Computed values

* amorphous Si₃N₄, surface groups: 4.3 NH₂/nm² + 4.3 NH/nm², reaction N-H* + Hf(MeCp)2Me(OMe) → N-Hf(MeCp)2Me* + MeOH (Hf(MeCp)2Me(OMe) = methoxo(methyl)bis(methylcyclopentadienyl)hafnium), 1.16 nm² supercell, gas pressure 10 Pa: transition-state theory on rev-vdW-DF2//r2SCAN+rVV10 (remark: this method missed its lab check on sticking probabilities; its edge-sharing tetrahedra may be unusually reactive; one patch of a glass that a learned potential made; the slab has a lower form) Arrhenius activation energy of the reaction from the adsorbed state (250 °C) 0.93 eV, log10 of the rate constant of the reaction from the adsorbed state in s⁻¹ (250 °C) 1.8, log10 of the reverse rate constant in s⁻¹ (250 °C) 10.6, log10 of the reaction probability per collision (250 °C) -10.1
* TiN (100), bare, reaction MoO2Cl2 → MoO2Cl2* (between the inhibitors) at a full inhibitor layer of 1-hexyne (bound by BuCCH → C6H9* + ½ H2; 5.6 per nm²), less one molecule per cell,, 1.78 nm² supercell, gas pressure 10 Pa: transition-state theory on optB88-vdW//r2SCAN+rVV10 (remark: not checked against measurements; from a constrained structure, not a true saddle; the top may be a constrained point on the way into the layer; with estimated vibrations) Arrhenius activation energy of the reaction from the adsorbed state (400 °C) 0.42 eV, log10 of the rate constant of the reaction from the adsorbed state in s⁻¹ (400 °C) 9.0, log10 of the reverse rate constant in s⁻¹ (400 °C) -14.4, log10 of the reaction probability per collision (400 °C) -2.7
* non-crystalline SiO₂ with 4.1 surface OH groups per square nanometer, reaction O-H* + HfCp(NMe2)3 → O-Hf(C5H5)(NMe2)2* + HNMe2 (HfCp(NMe2)3 = (cyclopentadienyl)tris(dimethylamido)hafnium) at a full inhibitor layer of trimethoxy(phenyl)silane (bound by SiPh(OMe)3 + H* → SiC8H11O2* + CH4O; 2.1 per nm²), less one molecule per cell,, 1.45 nm² supercell, gas pressure 10 Pa: transition-state theory on rev-vdW-DF2//r2SCAN+rVV10 (remark: not checked against measurements; one patch of a glass that a learned potential made; the reference layer relaxed to a lower form; the slab has a lower form; with estimated vibrations) Arrhenius activation energy of the reaction from the adsorbed state (250 °C) 0.29 eV, log10 of the rate constant of the reaction from the adsorbed state in s⁻¹ (250 °C) 9.2, log10 of the reverse rate constant in s⁻¹ (250 °C) 9.0, log10 of the reaction probability per collision (250 °C) -1.4
* amorphous Al2O3 with 7.2 OH per nm², reaction O-H* + MoO2Cl2 → O-MoO2Cl* + HCl at a full inhibitor layer of phenol (bound by phenol + OH* → C6H5O* + H2O; 3.6 per nm²), less one molecule per cell,, 1.11 nm² cell, gas at 10 Pa: transition-state theory on r2SCAN+rVV10 (remark: not checked against measurements; one patch of a glass that a learned potential made; the slab has a lower form; with estimated vibrations) Arrhenius activation energy of the reaction from the adsorbed state (400 °C) 1.03 eV, log10 of the prefactor of the reaction from the adsorbed state in s⁻¹ (400 °C) 13.2, log10 of the rate constant of the reaction from the adsorbed state in s⁻¹ (400 °C) 5.5, log10 of the reverse rate constant in s⁻¹ (400 °C) 9.8, Arrhenius activation energy of desorption of the gaseous product (400 °C) 0.42 eV, log10 of the prefactor of desorption of the gaseous product in s⁻¹ (400 °C) 15.8
* clean Cu(111), reaction BuPO3H2 → O2P(OH)Bu* + H* (by O-H scission; BuPO3H2 = butylphosphonic acid), 1.48 nm² supercell, gas pressure 10 Pa: transition-state theory on optB88-vdW//r2SCAN+rVV10 (remark: r2SCAN+rVV10 missed its lab check on sticking probabilities) Arrhenius activation energy of the reaction from the adsorbed state (250 °C) 0.57 eV, log10 of the rate constant of the reaction from the adsorbed state in s⁻¹ (250 °C) 7.7, log10 of the reverse rate constant in s⁻¹ (250 °C) 5.7, log10 of the reaction probability per collision (250 °C) -0.4
* bare C54-TiSi2(001), reaction HfCl4 → HfCl3* + Cl*, 1.57 nm² cell, gas at 10 Pa: transition-state theory on rev-vdW-DF2//r2SCAN+rVV10 (remark: this method missed its lab check on sticking probabilities; an unconfirmed saddle; other bonds change too; the saddle may be that of another motion; the slab has a lower form; with estimated vibrations) Arrhenius activation energy of the reaction from the adsorbed state (250 °C) 0.12 eV, log10 of the rate constant of the reaction from the adsorbed state in s⁻¹ (250 °C) 12.4, log10 of the forward rate per site in s⁻¹, ignoring the reverse reaction (250 °C) 4.1
* clean W(110), reaction Hf(NMe2)4 → C8H23HfN4* + H* (by C-H scission; Hf(NMe2)4 = tetrakis(dimethylamido)hafnium) at a full inhibitor layer of benzaldehyde (bound by benzaldehyde → C7H5O* + ½ H2; 2.0 per nm²), 1.48 nm² supercell, gas pressure 10 Pa: transition-state theory on r2SCAN+rVV10 (remark: not checked against measurements; with estimated vibrations) Arrhenius activation energy of the reaction from the adsorbed state (250 °C) 0.52 eV, log10 of the prefactor of the reaction from the adsorbed state in s⁻¹ (250 °C) 13.1, log10 of the rate constant of the reaction from the adsorbed state in s⁻¹ (250 °C) 8.1, log10 of the reverse rate constant in s⁻¹ (250 °C) 3.2, log10 of the reaction probability per collision (250 °C) -5.6
* clean Pt(111), reaction [C2H4O]H* + MoCl5 → [C2H4O]MoCl4* + HCl at a full inhibitor layer of ethanol (bound by EtOH → C2H5O* + ½ H2; 4.2 per nm²), 1.67 nm² supercell, gas pressure 10 Pa: transition-state theory on r2SCAN+rVV10 (remark: not checked against measurements; the reference layer relaxed to a lower form; with estimated vibrations) Arrhenius activation energy of the reaction from the adsorbed state (400 °C) 1.16 eV, log10 of the prefactor of the reaction from the adsorbed state in s⁻¹ (400 °C) 13.2, log10 of the rate constant of the reaction from the adsorbed state in s⁻¹ (400 °C) 4.5, log10 of the reaction probability per collision (400 °C) -3.0
* non-crystalline HfO₂ with 6.7 surface OH groups per square nanometer, reaction Hf(NMe2)4 → HfC8H24N4(H)* (in which the surface's O-H bond parts, with what it took from the surface in brackets; Hf(NMe2)4 = tetrakis(dimethylamido)hafnium) at a full inhibitor layer of hexanethiol (bound by HexSH + OH* → C6H13S* + H2O; 4.2 per nm²), 1.19 nm² supercell, gas pressure 10 Pa: transition-state theory on rev-vdW-DF2//r2SCAN+rVV10 (remark: not checked against measurements; one patch of a glass that a learned potential made; with estimated vibrations) Arrhenius activation energy of the reaction from the adsorbed state (250 °C) 2.04 eV, log10 of the rate constant of the reaction from the adsorbed state in s⁻¹ (250 °C) -12.4, log10 of the forward rate per site in s⁻¹, ignoring the reverse reaction (250 °C) -22.5
* clean Mo(110), reaction [C8H17S]* + Mo(CO)6 → [C8H17S]Mo(CO)5* + CO at a full inhibitor layer of 1-octanethiol (bound by OctSH → C8H17S* + ½ H2; 5.9 per nm²), less one molecule per cell,, 1.54 nm² supercell, gas pressure 10 Pa: transition-state theory on r2SCAN+rVV10 (remark: not checked against measurements; a structure isn't fully relaxed; from a constrained structure, not a true saddle; the reference layer relaxed to a lower form; with estimated vibrations) Arrhenius activation energy of the reaction from the adsorbed state (250 °C) 2.83 eV, log10 of the prefactor of the reaction from the adsorbed state in s⁻¹ (250 °C) 9.0, log10 of the rate constant of the reaction from the adsorbed state in s⁻¹ (250 °C) -18.3, log10 of the reaction probability per collision (250 °C) -31.6
* Cl-terminated Si(100)-(2×1), one Cl per surface dimer atom, reaction Cl* + SiMe3(NMe2) → NMe2* + SiMe3Cl (SiMe3(NMe2) = (dimethylamino)trimethylsilane), 1.18 nm² supercell, gas pressure 10 Pa: transition-state theory on rev-vdW-DF2//r2SCAN+rVV10 (remark: this method missed its lab check on sticking probabilities; a higher saddle may lie on the way) Arrhenius activation energy of the reaction from the adsorbed state (250 °C) 1.88 eV, log10 of the rate constant of the reaction from the adsorbed state in s⁻¹ (250 °C) -9.3, log10 of the reverse rate constant in s⁻¹ (250 °C) -9.3, log10 of the reaction probability per collision (250 °C) -23.0
* clean Ru(0001), reaction HfCl4 → HfCl3* + Cl* at a full inhibitor layer of benzaldehyde (bound by benzaldehyde → C7H5O* + ½ H2; 2.5 per nm²), less one molecule per cell,, 1.57 nm² supercell, gas pressure 10 Pa: transition-state theory on optB88-vdW//r2SCAN+rVV10 (remark: not checked against measurements; an unconfirmed saddle; the inhibitors move aside, over an unknown barrier; with estimated vibrations) Arrhenius activation energy of the reaction from the adsorbed state (250 °C) 0.75 eV, log10 of the rate constant of the reaction from the adsorbed state in s⁻¹ (250 °C) 5.9, log10 of the forward rate per site in s⁻¹, ignoring the reverse reaction (250 °C) 4.1
* hydroxylated monoclinic ZrO2(-111), with 4.5 bridging OH per nm², reaction O-H* + hexyne → O-(hexyne·H)* (hexyne = 3-hexyne), 1.33 nm² cell, gas at 10 Pa: transition-state theory on HSE06-D3(BJ)//r2SCAN+rVV10 (remark: r2SCAN+rVV10 missed its lab check on sticking probabilities; a lower path may exist) Arrhenius activation energy of the reaction from the adsorbed state (250 °C) 1.22 eV, log10 of the rate constant of the reaction from the adsorbed state in s⁻¹ (250 °C) 0.2, log10 of the reverse rate constant in s⁻¹ (250 °C) -2.2, log10 of the forward rate per site in s⁻¹, ignoring the reverse reaction (250 °C) -4.2
* a-WO₃ with 4.1 OH/nm² (W native oxide model), reaction RuO4 → RuO4 (which only trades O with the surface, and is left with no bond to it), 1.46 nm² supercell, gas pressure 10 Pa: transition-state theory on ωB97M-V//r2SCAN+rVV10 (remark: r2SCAN+rVV10 missed its lab check on sticking probabilities; its electronic state is in doubt; one patch of a glass that a learned potential made; the saddle covers only part of the step; the saddle may be that of another motion) Arrhenius activation energy of the reaction from the adsorbed state (250 °C) 1.44 eV, log10 of the rate constant of the reaction from the adsorbed state in s⁻¹ (250 °C) -2.3, log10 of the forward rate per site in s⁻¹, ignoring the reverse reaction (250 °C) -8.6
* amorphous Ta2O5 with 4.7 OH per nm², reaction O-H* + MoO2Cl2 → O-MoO2Cl* + HCl at a full inhibitor layer of trimethoxy(propyl)silane (bound by Si(nPr)(OMe)3 + H* → SiC5H13O2* + CH4O; 1.6 per nm²), 1.27 nm² cell, gas at 10 Pa: transition-state theory on optB88-vdW//r2SCAN+rVV10 (remark: not checked against measurements; one patch of a glass that a learned potential made; the slab has a lower form; with estimated vibrations) Arrhenius activation energy of the reaction from the adsorbed state (400 °C) 0.66 eV, log10 of the rate constant of the reaction from the adsorbed state in s⁻¹ (400 °C) 8.3, log10 of the reverse rate constant in s⁻¹ (400 °C) 10.1, log10 of the reaction probability per collision (400 °C) -2.5